Relaxed structures from a DFT study of interstitial Pt in BiSbTe3 (P2/m)

They can include metastable forms and reference structures, such as a clean host or a free molecule. Learned potentials proposed many of the starting structures, and made any amorphous part.

A periodic cell (Bi20PtSb20Te60), relaxed in r2SCAN+rVV10:
101
Lattice="10.0357 4.3389 -10.3972 -2.5098 13.0166 10.3928 12.5419 4.3389 10.384" pbc="T T T"
Te 7.643 4.356 -6.727
Te 11.224 6.497 -6.663
Te 6.302 6.499 -3.805
Te 9.993 4.349 -3.685
Te 13.862 6.518 -3.748
Te 9.973 8.687 -3.698
Bi 5.053 4.328 -2.066
Sb 8.769 6.509 -2.019
Sb 16.285 6.536 -1.982
Bi 12.564 8.682 -2.023
Sb 8.763 10.838 -2.015
Te 11.203 6.495 -0.053
Te 3.754 2.158 -0.026
Te 7.5 4.338 -0.032
Te 3.762 6.493 -0.035
Te 7.501 8.659 -0.034
Te 15.032 8.663 0.011
Te 18.806 10.83 -0.008
Te 11.281 10.851 -0.013
Te 7.522 13.01 -0.009
Sb 13.719 6.412 1.912
Bi 2.494 4.323 2.004
Bi 9.996 4.301 2.035
Sb 6.26 6.492 1.976
Bi 9.96 8.65 1.96
Bi 2.502 8.651 2.017
Sb 6.283 10.828 1.964
Sb 21.351 10.845 1.953
Sb 13.776 10.884 2.012
Bi 10.004 13.014 2.014
Bi 17.534 12.992 2.033
Sb 6.301 15.178 1.967
Sb 13.814 15.2 1.976
Bi 10.017 17.35 2.008
Bi 17.575 8.634 2.093
Te 5.108 12.99 3.648
Te 5.067 4.32 3.671
Te 1.193 6.479 3.734
Te 8.691 6.495 3.73
Te 5.083 8.657 3.667
Te 8.696 10.822 3.713
Te 20.139 12.991 3.656
Te 12.599 13.063 3.666
Te 8.712 15.177 3.737
Te 16.238 15.177 3.74
Te 12.599 17.346 3.667
Te 16.231 10.839 3.754
Te 12.373 9.037 3.858
Te 16.779 6.42 4.027
Pt 14.468 7.535 4.063
Te 3.826 6.507 6.642
Te 11.338 6.51 6.621
Te 14.965 8.602 6.601
Te 3.836 10.85 6.634
Te 11.336 15.194 6.632
Te 18.874 15.189 6.621
Te 7.446 4.349 6.707
Te -0.064 8.679 6.696
Te 7.447 8.675 6.715
Te 11.285 10.917 6.675
Te 7.471 13.034 6.715
Te 14.971 13.034 6.669
Te 3.968 15.178 6.7
Te 14.978 17.382 6.7
Bi 10.037 4.332 8.35
Sb 13.773 6.472 8.347
Bi 17.549 12.989 8.302
Bi 10.053 17.35 8.348
Sb 6.239 6.492 8.415
Bi 2.52 8.674 8.356
Bi 10.023 8.659 8.374
Sb -1.265 10.835 8.388
Sb 6.259 10.835 8.393
Sb 13.739 10.865 8.369
Bi 2.536 13.006 8.369
Bi 10.02 13.029 8.399
Sb 6.309 15.181 8.45
Sb 13.775 15.198 8.36
Bi 17.56 17.351 8.353
Te 12.557 8.676 10.344
Te 12.575 12.976 10.342
Te 5.017 8.688 10.381
Te 1.256 10.847 10.38
Te 8.774 10.844 10.392
Te 5.037 13.028 10.39
Te 16.305 15.156 10.354
Te 12.561 17.34 10.41
Te 16.303 19.52 10.388
Te 8.821 15.204 10.453
Sb 11.305 10.812 12.36
Bi 7.518 13.004 12.422
Sb 11.286 15.135 12.401
Sb 3.755 15.177 12.366
Bi 15.063 17.289 12.387
Te 10.114 12.966 14.076
Te 13.757 15.139 14.135
Te 6.178 15.167 14.139
Te 10.078 17.275 14.051
Te 8.842 15.183 17.026
Te 12.492 17.334 17.079
Te 10.035 17.346 20.757

A periodic cell (Bi10PtSb10Te30, charge +3, net moment 1 μB), relaxed in HSE06 with forces of up to 0.12 eV/Å left:
51
Lattice="-7.5259 8.6777 0.0044 5.0161 4.3389 10.3884 2.5098 8.6777 -10.3928" pbc="T T T"
Te 2.426 8.597 -10.194
Sb 1.303 10.924 -8.341
Bi -2.594 13.008 -8.323
Te 0.059 13.057 -6.684
Te 0.127 8.761 -6.635
Te 3.73 10.854 -6.62
Te -3.78 15.229 -6.577
Te -1.191 6.47 -3.755
Te -1.157 10.796 -3.71
Te 2.445 13.285 -3.709
Te -1.154 15.22 -3.675
Te 2.429 8.604 -3.648
Te -4.93 13.012 -3.628
Bi -2.49 8.55 -2.064
Bi 4.898 13.093 -2.071
Sb 1.269 6.419 -1.969
Bi -2.336 13.023 -2.009
Bi -2.5 17.368 -1.986
Sb 1.208 10.594 -1.924
Sb -5.968 10.924 -1.933
Sb 1.21 15.267 -1.829
Te 0.103 8.702 -0.088
Te 0.013 4.319 0.031
Te -3.705 6.44 -0.011
Te -3.776 10.822 -0.026
Te 3.796 10.865 0.029
Te -3.718 15.168 0.017
Te -0.011 17.371 0.04
Te 0.061 13.031 0.069
Te 3.749 15.207 0.064
Bi 2.461 4.337 2.036
Sb -1.4 6.437 2
Bi 2.575 8.71 1.983
Sb -1.224 15.049 2.001
Bi -5.02 8.689 2.058
Sb 6.375 11.093 2.085
Bi 2.565 13.054 2.057
Sb -1.125 10.854 2.161
Te 1.187 6.564 3.679
Te -2.4 8.649 3.685
Te -2.391 12.916 3.699
Te 5.026 8.487 3.839
Te 1.254 10.816 3.784
Te 1.219 15.162 3.767
Te 4.382 6.836 6.067
Pt 1.914 6.293 6.222
Te -3.702 10.886 6.675
Te -0.036 13.026 6.742
Te -0.153 8.694 6.776
Bi 2.515 8.501 8.181
Sb -1.334 10.843 8.391

A periodic cell (Bi10PtSb10Te30, charge +2), relaxed in HSE06 with forces of up to 0.13 eV/Å left:
51
Lattice="-7.5259 8.6777 0.0044 5.0161 4.3389 10.3884 2.5098 8.6777 -10.3928" pbc="T T T"
Te 2.417 8.623 -10.191
Bi -2.594 13.001 -8.353
Sb 1.304 10.92 -8.344
Te 0.046 13.066 -6.693
Te 0.121 8.776 -6.637
Te 3.732 10.854 -6.625
Te -3.787 15.229 -6.588
Te -1.208 6.484 -3.742
Te -1.15 10.793 -3.691
Te 2.446 13.275 -3.691
Te -1.174 15.214 -3.667
Te 2.428 8.595 -3.644
Te -4.92 13.007 -3.621
Bi 4.907 13.093 -2.069
Sb 1.262 6.403 -1.973
Bi -2.503 8.554 -2.046
Bi -2.324 13.03 -1.983
Bi -2.498 17.366 -1.971
Sb 1.208 10.576 -1.917
Sb -5.945 10.922 -1.91
Sb 1.223 15.268 -1.852
Te 0.108 8.69 -0.085
Te 0.008 4.318 0.028
Te -3.704 6.454 0.002
Te -3.775 10.82 -0.003
Te -3.723 15.158 0.019
Te -0.018 17.409 0.04
Te 3.787 10.848 0.051
Te 0.057 13.018 0.073
Te 3.755 15.233 0.063
Bi 2.442 4.353 2.05
Sb -1.417 6.438 1.993
Bi 2.575 8.721 1.99
Bi 2.575 13.054 2.033
Sb -1.215 15.03 1.981
Bi -5.012 8.685 2.054
Sb -1.145 10.838 2.126
Sb 6.383 11.1 2.075
Te 1.182 6.565 3.692
Te -2.426 8.638 3.689
Te -2.384 12.917 3.672
Te 1.227 15.167 3.747
Te 5.039 8.488 3.824
Te 1.241 10.837 3.755
Te 4.408 6.898 6.108
Pt 1.987 6.192 6.186
Te -3.711 10.883 6.688
Te -0.176 8.729 6.777
Te -0.023 13.047 6.751
Bi 2.506 8.466 8.142
Sb -1.341 10.837 8.413

A periodic cell (Bi10PtSb10Te30, charge +1, net moment 1 μB), relaxed in HSE06 with forces of up to 0.11 eV/Å left:
51
Lattice="-7.5259 8.6777 0.0044 5.0161 4.3389 10.3884 2.5098 8.6777 -10.3928" pbc="T T T"
Sb 1.288 10.917 -8.432
Bi -2.473 12.95 -8.445
Te 0.119 13.02 -6.782
Te -0.035 8.868 -6.705
Te 3.71 10.846 -6.655
Te -3.124 15.16 -6.328
Pt 2.222 7.753 -6.067
Te -1.18 6.528 -3.754
Te -1.274 10.878 -3.762
Te -5.139 13.028 -3.712
Te 2.421 13.088 -3.678
Te -1.109 15.182 -3.705
Te 2.439 8.647 -3.608
Bi -2.607 12.972 -2.09
Bi 5.057 12.959 -2.087
Sb 1.226 6.449 -1.996
Bi -2.481 8.694 -2.047
Sb -6.316 10.774 -2.001
Sb 1.23 10.988 -1.962
Bi -2.446 17.323 -2.008
Sb 1.299 15.26 -1.944
Te 3.684 10.861 -0.095
Te 0.018 13.058 -0.068
Te 0.004 4.353 0.006
Te -3.765 6.515 -0.014
Te 3.763 6.529 -0.002
Te -0.004 8.707 -0.033
Te -3.752 10.853 0
Te 3.786 15.205 -0.001
Te 0.02 17.37 0.011
Sb -1.206 6.54 1.93
Bi 2.296 12.986 1.904
Bi 2.479 8.691 1.966
Sb -1.266 10.868 1.972
Bi 2.499 4.362 2.052
Bi -4.973 8.683 2.062
Sb -1.305 15.287 2.058
Sb 6.219 11.022 2.165
Te -2.36 8.732 3.622
Te 1.2 6.534 3.711
Te 5.057 8.693 3.693
Te 1.17 10.855 3.704
Te -2.424 13.011 3.675
Te 1.181 15.178 3.69
Te 3.822 6.506 6.638
Te -3.697 10.831 6.637
Te -0.071 8.724 6.716
Te -0.103 13.03 6.712
Bi 2.532 8.685 8.337
Sb -1.248 10.855 8.409
Te 5.014 4.353 10.366

A periodic cell (Bi10PtSb10Te30), relaxed in HSE06:
51
Lattice="-7.5259 8.6777 0.0044 5.0161 4.3389 10.3884 2.5098 8.6777 -10.3928" pbc="T T T"
Te 2.501 8.677 -10.373
Sb 1.307 10.945 -8.376
Bi -2.488 13.047 -8.352
Te 0.124 13.06 -6.707
Te 0.119 8.618 -6.565
Te -3.788 15.205 -6.646
Pt 0.676 7.493 -4.076
Te -1.68 6.449 -4.013
Te 2.658 9.119 -3.869
Te -1.167 10.839 -3.727
Te -1.178 15.196 -3.712
Te -5.058 12.944 -3.644
Te 2.42 13.095 -3.632
Bi -2.51 8.628 -2.077
Sb -6.26 10.775 -1.971
Sb 1.294 10.887 -2.003
Bi -2.441 12.972 -2.034
Bi 5.055 13.009 -2.012
Sb 1.253 15.206 -1.956
Bi -2.436 17.373 -2.004
Sb 1.309 6.301 -1.932
Te -3.725 15.233 -0.061
Te -3.746 6.515 0.011
Te 0.007 8.683 -0.013
Te -3.793 10.837 -0.048
Te 3.789 10.872 0.016
Te 3.778 15.18 0.035
Te 0.013 17.404 0.034
Te -0.052 4.277 0.054
Te 0.024 13.049 0.059
Sb -1.236 10.835 1.899
Bi 2.545 4.385 1.989
Sb -1.222 6.58 1.995
Bi -5.005 8.697 1.995
Bi 2.502 8.713 1.995
Sb -1.243 15.19 1.995
Sb 6.291 10.861 2.065
Bi 2.494 13.031 2.069
Te -2.407 8.697 3.649
Te -2.412 13.014 3.628
Te 1.292 2.261 3.677
Te 1.226 6.53 3.706
Te 5.115 8.671 3.689
Te 1.098 10.833 3.674
Te 1.201 15.203 3.735
Te 3.815 6.501 6.657
Te -3.665 10.877 6.674
Te -0.111 13.029 6.743
Te -0.124 8.679 6.761
Bi 2.503 8.612 8.368
Sb -1.271 10.84 8.463

A periodic cell (Bi10PtSb10Te30, charge +4), relaxed in HSE06:
51
Lattice="-7.5259 8.6777 0.0044 5.0161 4.3389 10.3884 2.5098 8.6777 -10.3928" pbc="T T T"
Te 2.495 8.723 -10.293
Sb 1.214 10.841 -8.316
Bi -2.483 13.121 -8.318
Te 0.048 8.665 -6.67
Te 0.125 13.043 -6.68
Te 3.685 10.856 -6.614
Te -3.816 15.204 -6.638
Te -1.177 6.495 -3.791
Te -1.2 10.824 -3.761
Te -1.242 15.106 -3.779
Te 2.461 8.687 -3.733
Te -5.142 12.986 -3.717
Te 2.421 13.022 -3.687
Sb 1.295 6.513 -2.085
Bi -2.403 8.623 -2.058
Sb -6.444 10.922 -2.051
Bi -2.533 12.906 -2.083
Sb 1.312 10.801 -2.026
Bi 4.972 13.115 -2
Sb 1.103 15.031 -2.04
Bi -2.498 17.229 -2.026
Te 0.012 8.625 -0.111
Te 0.044 13.089 -0.099
Te 0 4.335 -0.007
Te -3.772 6.546 0.033
Te 3.737 6.575 -0.036
Te -3.755 10.804 -0.04
Te 3.762 10.845 -0.008
Te 3.787 15.114 0.019
Te -0.047 17.273 0.089
Sb -1.233 10.814 1.664
Bi 2.52 4.198 2.025
Sb -1.085 6.44 2.05
Bi 2.553 8.576 1.982
Bi -5.123 8.728 2.047
Sb 6.216 10.893 2.017
Bi 2.496 13.139 2.013
Sb -1.103 15.341 2.036
Te -2.275 8.851 3.596
Te -2.314 12.788 3.615
Te 1.282 6.417 3.722
Te 5.103 8.668 3.676
Te 1.03 10.843 3.719
Te 1.242 15.261 3.77
Pt -1.255 10.844 5.192
Te 3.731 6.596 6.656
Te -3.539 10.846 6.664
Te -0.196 8.897 6.767
Te -0.24 12.835 6.787
Bi 2.492 8.815 8.348
Sb -1.279 10.877 8.721

A periodic cell (Bi10PtSb10Te30, charge +2, net moment 2 μB), relaxed in HSE06:
51
Lattice="-7.5259 8.6777 0.0044 5.0161 4.3389 10.3884 2.5098 8.6777 -10.3928" pbc="T T T"
Bi -2.559 13.017 -8.372
Sb 1.304 10.922 -8.288
Te 0.129 8.694 -6.655
Te 0.111 13.031 -6.695
Te 3.765 10.852 -6.629
Te -3.788 15.186 -6.61
Te -1.161 6.452 -3.777
Te 2.431 8.66 -3.651
Te -1.151 10.808 -3.709
Te 2.369 13.179 -3.697
Te -1.174 15.194 -3.661
Te -5.019 12.997 -3.646
Bi 4.978 13.128 -2.166
Bi -2.466 8.564 -2.088
Sb 1.283 6.439 -2.002
Bi -2.432 12.993 -2.018
Bi -2.508 17.385 -2.007
Sb 1.212 10.688 -1.898
Sb -6.09 10.896 -1.813
Sb 1.165 15.206 -1.824
Te 0.081 8.692 -0.051
Te 0.054 4.296 0.005
Te -3.698 6.491 0.027
Te -3.71 10.802 0.014
Te 3.821 10.893 -0.001
Te -3.713 15.179 0.008
Te 3.785 15.186 0.05
Te 0.001 17.373 0.041
Te 0.024 12.987 0.07
Bi 2.551 4.289 1.978
Sb -1.298 6.516 2.039
Bi -5.004 8.647 2.027
Bi 2.607 8.754 1.962
Bi 2.538 13.054 2.05
Sb -1.216 15.181 2.027
Sb -1.143 10.878 2.103
Sb 6.304 10.891 2.097
Te 1.278 6.526 3.65
Te -2.388 8.623 3.698
Te 5.147 8.683 3.696
Te -2.37 12.975 3.697
Te 1.261 10.829 3.776
Te 1.243 15.189 3.765
Pt 1.6 6.538 6.306
Te 4.174 6.492 6.423
Te -0.159 8.519 6.708
Te -3.67 10.875 6.684
Te -0.057 13.045 6.77
Bi 2.507 8.529 8.231
Sb -1.322 11.018 8.516
Te -2.451 12.977 10.352

A periodic cell (Bi10PtSb10Te30, charge +3, net moment 1 μB), relaxed in DD-RSH-CAM with forces of up to 0.12 eV/Å left:
51
Lattice="-7.5259 8.6777 0.0044 5.0161 4.3389 10.3884 2.5098 8.6777 -10.3928" pbc="T T T"
Te 2.437 8.602 -10.222
Sb 1.3 10.912 -8.332
Bi -2.581 13.012 -8.31
Te 0.064 13.05 -6.657
Te 0.129 8.746 -6.6
Te 3.74 10.853 -6.588
Te -3.783 15.223 -6.543
Te -1.198 6.473 -3.794
Te 2.423 8.62 -3.68
Te -1.162 10.799 -3.744
Te -4.948 13.018 -3.663
Te 2.441 13.253 -3.73
Te -1.159 15.215 -3.709
Bi -2.489 8.559 -2.074
Bi 4.917 13.074 -2.07
Sb 1.268 6.431 -1.99
Bi -2.355 13.013 -2.02
Bi -2.498 17.367 -2.01
Sb 1.215 10.628 -1.937
Sb -6.007 10.924 -1.948
Sb 1.219 15.254 -1.854
Te 0.097 8.701 -0.074
Te 0.01 4.315 0.023
Te -3.717 6.449 -0.02
Te -3.765 10.816 -0.017
Te 3.801 10.872 0.023
Te -3.717 15.171 0.01
Te -0.014 17.373 0.039
Te 0.057 13.021 0.067
Te 3.756 15.207 0.066
Bi 2.482 4.328 2.045
Sb -1.382 6.442 2.008
Bi 2.576 8.717 2.003
Sb -1.225 15.074 2.014
Bi -5.013 8.691 2.067
Sb -1.136 10.85 2.141
Sb 6.364 11.062 2.099
Bi 2.559 13.049 2.076
Te 1.19 6.558 3.702
Te -2.398 8.64 3.711
Te -2.387 12.92 3.73
Te 1.257 10.821 3.819
Te 1.223 15.163 3.804
Te 5.052 8.515 3.855
Te 4.368 6.813 6.081
Pt 1.898 6.315 6.255
Te -3.705 10.888 6.634
Te -0.15 8.688 6.741
Te -0.043 13.032 6.716
Bi 2.511 8.517 8.193
Sb -1.323 10.847 8.391

A periodic cell (Bi10PtSb10Te30, charge +2), relaxed in DD-RSH-CAM with forces of up to 0.15 eV/Å left:
51
Lattice="-7.5259 8.6777 0.0044 5.0161 4.3389 10.3884 2.5098 8.6777 -10.3928" pbc="T T T"
Te 2.421 8.625 -10.203
Sb 1.301 10.913 -8.332
Bi -2.584 13.001 -8.339
Te 0.054 13.062 -6.671
Te 0.126 8.763 -6.611
Te 3.74 10.854 -6.592
Te -3.788 15.221 -6.558
Te -1.212 6.498 -3.78
Te 2.423 8.609 -3.669
Te -1.15 10.799 -3.724
Te 2.428 13.248 -3.699
Te -1.175 15.211 -3.701
Te -4.93 13.015 -3.647
Bi -2.503 8.566 -2.055
Bi 4.923 13.07 -2.067
Sb 1.262 6.417 -1.985
Bi -2.334 13.027 -1.998
Bi -2.492 17.365 -1.994
Sb 1.211 10.602 -1.926
Sb -5.962 10.921 -1.918
Sb 1.227 15.265 -1.862
Te 0.1 8.694 -0.076
Te 0.003 4.315 0.022
Te -3.719 6.455 -0.015
Te -3.757 10.812 0.007
Te 3.79 10.852 0.044
Te -3.726 15.156 0.013
Te -0.022 17.409 0.043
Te 0.056 13.014 0.073
Te 3.76 15.231 0.061
Sb -1.4 6.439 1.993
Bi 2.57 8.724 2.001
Bi 2.57 13.05 2.05
Sb -1.218 15.046 1.992
Bi 2.459 4.343 2.055
Bi -5.01 8.687 2.065
Sb -1.149 10.84 2.12
Sb 6.377 11.077 2.084
Te 1.175 6.558 3.7
Te -2.418 8.635 3.709
Te -2.385 12.92 3.698
Te 5.052 8.5 3.838
Te 1.246 10.836 3.789
Te 1.227 15.166 3.777
Te 4.398 6.899 6.134
Pt 1.976 6.175 6.192
Te -3.717 10.883 6.649
Te -0.034 13.048 6.725
Te -0.177 8.731 6.752
Bi 2.517 8.493 8.151
Sb -1.333 10.842 8.412

A periodic cell (Bi10PtSb10Te30, charge +1, net moment 1 μB), relaxed in DD-RSH-CAM:
51
Lattice="-7.5259 8.6777 0.0044 5.0161 4.3389 10.3884 2.5098 8.6777 -10.3928" pbc="T T T"
Sb 1.283 10.909 -8.428
Bi -2.481 12.96 -8.427
Te 0.11 13.018 -6.764
Te -0.063 8.869 -6.702
Te 3.721 10.833 -6.635
Te -3.143 15.151 -6.322
Pt 2.215 7.779 -6.068
Te -1.191 6.526 -3.773
Te -1.273 10.873 -3.793
Te -5.134 13.031 -3.726
Te 2.422 13.088 -3.697
Te -1.114 15.18 -3.714
Te 2.443 8.659 -3.594
Bi -2.482 8.694 -2.061
Bi -2.592 12.979 -2.101
Bi 5.053 12.962 -2.104
Sb 1.222 6.452 -1.997
Sb -6.317 10.78 -2.013
Sb 1.226 10.981 -1.975
Sb 1.294 15.257 -1.953
Bi -2.443 17.326 -2.008
Te 3.69 10.865 -0.088
Te 0.004 13.066 -0.066
Te 0.004 4.35 0.005
Te -3.762 6.51 -0.018
Te 3.761 6.524 0.004
Te -0.003 8.707 -0.031
Te -3.754 10.853 -0.002
Te 3.794 15.203 -0.009
Te 0.029 17.363 0.009
Sb -1.206 6.539 1.945
Bi 2.31 12.996 1.916
Bi 2.481 8.693 1.986
Sb -1.259 10.867 1.976
Bi 2.496 4.359 2.069
Bi -4.975 8.677 2.066
Sb -1.297 15.285 2.065
Sb 6.234 11.011 2.161
Te -2.366 8.723 3.636
Te 1.213 6.532 3.737
Te 5.06 8.7 3.719
Te 1.186 10.857 3.724
Te -2.423 13.006 3.692
Te 1.191 15.182 3.718
Te 3.81 6.512 6.613
Te -3.71 10.83 6.613
Te -0.059 8.726 6.702
Te -0.096 13.033 6.693
Bi 2.531 8.684 8.321
Sb -1.253 10.852 8.395
Te 5.013 4.35 10.363

A periodic cell (Bi10PtSb10Te30), relaxed in DD-RSH-CAM:
51
Lattice="-7.5259 8.6777 0.0044 5.0161 4.3389 10.3884 2.5098 8.6777 -10.3928" pbc="T T T"
Te 2.5 8.677 -10.375
Sb 1.313 10.936 -8.371
Bi -2.486 13.044 -8.332
Te 0.12 13.053 -6.687
Te 0.105 8.63 -6.586
Te -3.775 15.203 -6.63
Pt 0.664 7.49 -4.102
Te -1.689 6.444 -4.028
Te 2.657 9.107 -3.866
Te -1.176 10.834 -3.753
Te -5.063 12.959 -3.663
Te 2.426 13.094 -3.65
Te -1.19 15.197 -3.74
Bi -2.51 8.63 -2.083
Sb -6.268 10.785 -1.981
Sb 1.285 10.889 -2
Bi -2.441 12.977 -2.045
Bi 5.051 13.006 -2.026
Sb 1.249 15.206 -1.961
Bi -2.432 17.375 -2.01
Sb 1.307 6.323 -1.932
Te -0.043 4.291 0.045
Te -3.743 6.51 0.011
Te 0.007 8.683 -0.015
Te -3.791 10.837 -0.047
Te 3.79 10.871 0.017
Te -3.708 15.229 -0.04
Te 3.777 15.18 0.037
Te 0.021 17.398 0.037
Te 0.023 13.049 0.057
Sb -1.234 10.832 1.907
Bi 2.538 4.386 2.002
Sb -1.218 6.572 2.002
Bi -5.009 8.696 2.009
Bi 2.503 8.716 2.009
Sb -1.236 15.192 2.007
Sb 6.297 10.861 2.06
Bi 2.489 13.028 2.075
Te -2.415 13.006 3.639
Te 1.294 2.252 3.712
Te 1.243 6.531 3.727
Te -2.411 8.694 3.663
Te 5.11 8.673 3.707
Te 1.105 10.831 3.696
Te 1.224 15.2 3.766
Te 3.801 6.503 6.634
Te -3.674 10.876 6.648
Te -0.119 8.683 6.749
Te -0.107 13.032 6.729
Bi 2.502 8.613 8.362
Sb -1.273 10.845 8.452

A periodic cell (Bi10PtSb10Te30, charge +4), relaxed in DD-RSH-CAM:
51
Lattice="-7.5259 8.6777 0.0044 5.0161 4.3389 10.3884 2.5098 8.6777 -10.3928" pbc="T T T"
Te 2.489 8.723 -10.297
Sb 1.214 10.843 -8.306
Bi -2.484 13.111 -8.308
Te 0.123 13.047 -6.654
Te 0.045 8.656 -6.644
Te 3.686 10.858 -6.587
Te -3.812 15.203 -6.613
Te -1.178 6.494 -3.818
Te 2.465 8.696 -3.758
Te -1.204 10.826 -3.785
Te -1.239 15.116 -3.804
Te -5.14 12.982 -3.744
Te 2.42 13.033 -3.709
Sb 1.295 6.512 -2.096
Bi -2.418 8.624 -2.072
Sb -6.435 10.912 -2.059
Bi -2.532 12.917 -2.094
Sb 1.31 10.808 -2.034
Bi 4.981 13.103 -2.017
Sb 1.115 15.051 -2.044
Bi -2.496 17.239 -2.037
Te 0.018 8.625 -0.107
Te 0.038 13.082 -0.093
Te 0 4.336 -0.007
Te -3.772 6.545 0.036
Te 3.737 6.558 -0.034
Te -3.756 10.806 -0.042
Te 3.762 10.845 -0.007
Te 3.787 15.131 0.018
Te -0.041 17.28 0.083
Sb -1.232 10.817 1.675
Bi 2.519 4.217 2.028
Bi 2.544 8.587 2
Sb 6.218 10.886 2.025
Bi 2.494 13.128 2.024
Sb -1.116 15.321 2.04
Sb -1.094 6.448 2.057
Bi -5.108 8.728 2.061
Te -2.286 8.828 3.618
Te -2.326 12.808 3.622
Te 5.104 8.658 3.698
Te 1.054 10.846 3.742
Te 1.282 6.425 3.753
Te 1.239 15.251 3.794
Pt -1.255 10.845 5.191
Te 3.733 6.587 6.625
Te -3.564 10.844 6.64
Te -0.185 8.878 6.759
Te -0.229 12.857 6.765
Bi 2.493 8.796 8.346
Sb -1.28 10.874 8.71

A periodic cell (Bi10PtSb10Te30, charge +2, net moment 2 μB), relaxed in DD-RSH-CAM with forces of up to 0.10 eV/Å left:
51
Lattice="-7.5259 8.6777 0.0044 5.0161 4.3389 10.3884 2.5098 8.6777 -10.3928" pbc="T T T"
Sb 1.302 10.92 -8.284
Bi -2.546 13.016 -8.348
Te 0.098 13.03 -6.671
Te 0.125 8.693 -6.633
Te 3.771 10.857 -6.605
Te -3.78 15.185 -6.588
Te -1.161 6.447 -3.808
Te 2.427 8.669 -3.672
Te -1.155 10.811 -3.737
Te -5.021 12.997 -3.675
Te 2.369 13.159 -3.706
Te -1.178 15.192 -3.685
Bi 4.989 13.126 -2.168
Bi -2.464 8.565 -2.099
Sb 1.283 6.443 -2.007
Bi -2.438 12.995 -2.031
Bi -2.506 17.384 -2.023
Sb 1.225 10.72 -1.915
Sb -6.109 10.89 -1.835
Sb 1.176 15.207 -1.838
Te 0.049 4.293 0.001
Te -3.71 6.486 0.024
Te -7.475 8.651 -0.026
Te 0.075 8.682 -0.043
Te -3.7 10.799 0.016
Te 3.825 10.9 -0.002
Te -3.715 15.182 0.007
Te -0.001 17.376 0.041
Te 0.027 12.989 0.069
Te 3.785 15.187 0.057
Bi 2.551 4.296 1.991
Sb -1.284 6.51 2.033
Bi -5.004 8.651 2.046
Bi 2.605 8.744 1.975
Sb -1.219 15.179 2.04
Sb -1.148 10.866 2.113
Sb 6.308 10.894 2.101
Bi 2.539 13.052 2.07
Te 1.276 6.524 3.659
Te -2.391 8.616 3.711
Te 5.146 8.683 3.711
Te -2.377 12.972 3.718
Te 1.276 10.82 3.797
Te 1.247 15.189 3.788
Pt 1.595 6.545 6.32
Te 4.172 6.491 6.412
Te -0.16 8.552 6.694
Te -3.677 10.874 6.651
Te -0.06 13.046 6.749
Bi 2.507 8.538 8.232
Sb -1.306 10.983 8.495

A periodic cell (Bi10PtSb10Te30, charge +2), relaxed in DD-RSH-CAM:
51
Lattice="-7.5259 8.6777 0.0044 5.0161 4.3389 10.3884 2.5098 8.6777 -10.3928" pbc="T T T"
Bi -2.54 12.998 -8.353
Sb 1.323 10.908 -8.304
Te 0.091 13.043 -6.665
Te 0.137 8.695 -6.636
Te 3.772 10.851 -6.585
Te -3.798 15.177 -6.59
Te -1.168 6.469 -3.828
Te 2.44 8.665 -3.674
Te -1.141 10.821 -3.741
Te -5.019 12.982 -3.652
Te 2.353 13.089 -3.731
Te -1.175 15.195 -3.718
Bi 5.03 13.122 -2.198
Bi -2.467 8.579 -2.099
Sb 1.283 6.441 -2.01
Bi -2.425 13.007 -2.034
Bi -2.483 17.379 -2.024
Sb 1.242 10.705 -1.926
Sb 1.22 15.194 -1.92
Sb -6.107 10.875 -1.789
Te 0.045 4.325 0.028
Te -3.716 6.51 0.027
Te -7.507 8.685 0.032
Te 0.071 8.673 -0.032
Te -3.688 10.804 0.017
Te 3.815 10.87 0.002
Te -3.717 15.172 0.003
Te 3.8 15.185 0.034
Te 0.013 17.364 0.028
Te 0.033 13.002 0.076
Bi 2.547 4.301 2.019
Sb -1.304 6.505 2.025
Bi -5.015 8.649 2.044
Bi 2.602 8.755 1.994
Sb -1.214 15.169 2.017
Sb -1.147 10.863 2.094
Sb 6.312 10.907 2.095
Bi 2.541 13.049 2.056
Te 1.244 6.515 3.684
Te -2.395 8.629 3.713
Te 5.152 8.666 3.719
Te -2.355 12.975 3.718
Te 1.271 10.83 3.812
Te 1.241 15.178 3.79
Pt 1.522 6.528 6.306
Te 4.129 6.529 6.485
Te -3.654 10.858 6.641
Te -0.194 8.667 6.703
Te -0.071 13.05 6.776
Bi 2.518 8.553 8.189
Sb -1.286 10.918 8.51

A periodic cell (Bi10PtSb10Te30, charge +4), relaxed in HSE06:
51
Lattice="-7.5259 8.6777 0.0044 5.0161 4.3389 10.3884 2.5098 8.6777 -10.3928" pbc="T T T"
Sb 1.429 10.779 -8.342
Bi -2.616 13.066 -8.346
Te 0.231 13.188 -6.798
Te 0.122 8.706 -6.691
Te 3.794 10.756 -6.677
Te -3.841 15.189 -6.611
Te -1.198 6.486 -3.758
Te -1.244 10.767 -3.772
Te 2.421 8.681 -3.682
Te -5.061 13.026 -3.719
Te -1.032 15.182 -3.725
Te 2.316 13.239 -3.619
Bi -2.535 8.563 -2.087
Sb -6.232 10.856 -2.078
Sb 1.311 6.462 -2.022
Sb 1.097 10.685 -2.038
Bi -2.494 12.893 -2.026
Bi 5 13.163 -2.048
Bi -2.554 17.453 -1.995
Sb 1.231 15.221 -1.676
Te 0.016 4.283 -0.115
Te 0.043 8.752 -0.107
Te -3.757 6.462 -0.043
Te 3.785 10.78 0.021
Te -3.787 10.909 -0.033
Te -3.764 15.184 -0.003
Te 3.754 15.228 0.035
Te -0.046 12.935 0.097
Te -0.018 17.404 0.105
Sb -1.233 6.471 1.667
Bi 2.553 4.238 1.981
Bi -5.004 8.528 2.036
Bi 2.491 8.796 2.012
Sb -1.097 11.009 2.033
Sb -1.31 15.233 2.018
Sb 6.232 10.836 2.07
Bi 2.534 13.127 2.075
Te -2.317 8.446 3.61
Te 1.031 6.507 3.713
Te 5.06 8.665 3.708
Te -2.423 13.01 3.671
Te 1.198 15.205 3.746
Te 1.246 10.923 3.761
Pt -1.255 6.504 5.191
Te 3.841 6.5 6.6
Te -3.794 10.935 6.667
Te -0.125 12.983 6.68
Te -0.236 8.497 6.789
Bi 2.615 8.625 8.332
Sb -1.431 10.92 8.336
Te -2.509 13.012 10.386
